r²SCAN on HSE06 geometries gives manganese on a lattice site (Mn_Si) in silicon (defect charge 0, electron spin 3/2, point symmetry close to C_3v) (remark: may be spin-contaminated) a net spin on all the Mn atoms of 3.87 electrons and a net spin on all the Si atoms of -0.87 electrons.